compound, symmetry, case, functional, remark, result
BaMn2V2O8, I41/acd, -, r²SCAN+U and HSE06, -, ν of the strongest IR band 760 cm⁻¹; integrated intensity of the strongest infrared absorption band 3453 km/mol; sum of infrared (IR) band intensities 10042 km/mol; maximum polar LO phonon wavenumber 894 cm⁻¹
AuBaGe3, "I4mm, No. 107", -, PBEsol + SOC, -, electrical resistivity along the a axis at 300 K 14 μΩ-cm; ρc(300 K) 64 μΩ-cm
NaKO, "P4/nmm, No. 129", -, r2SCAN, -, rms vibrational amplitude of potassium along a single axis at T = 298 K 0.157 Å; rms vibrational amplitude of sodium along a single axis at T = 298 K 0.115 Å; rms vibrational amplitude of oxygen along a single axis at T = 298 K 0.112 Å
Cu3NaTe2, "R-3m, No. 166", -, r²SCAN + SOC, "The undoped crystal's own electrons and holes change the coefficient by 10 μV/K or more up to 10¹⁸ per cm³ at 600 K and up to 10¹⁹ at 900 K, and the second set's often at heavier doping and lower temperature too. Those values, of which some even have their sign reversed, hang on the gap, and on giving electrons and holes the same relaxation time. r2SCAN usually makes a gap too narrow. HSE06 gives these bands a gap of 0.79 eV", intrinsic thermopower at 300 K -342 μV/K; intrinsic thermopower at 600 K -237 μV/K; intrinsic thermopower at 900 K -204 μV/K
Ru3Sr6O14, "P3, No. 143", -, PBEsol+U, -, static dielectric constant ε0 13.5
Mo3FeS4, "P-1, No. 2", calculated at 300 K, r2SCAN, -, median phonon MFP for thermal transport 18 nm; median heat-carrier speed 3.0 km/s; median lifetime of heat-carrying phonons 6.0 ps
SnCdAsP, "Cc, No. 9", -, r²SCAN+rVV10, -, hull distance 2 meV atom⁻¹; atomisation energy per atom 3.02 eV atom⁻¹; volumetric mass density 5.27 g/cm^3; formation energy with SOC -0.169 eV atom⁻¹
AlNaSe2, "I4/mcm, No. 140", -, r2SCAN, without LO-TO splitting, highest-frequency Γ mode without LO–TO splitting 411 cm⁻¹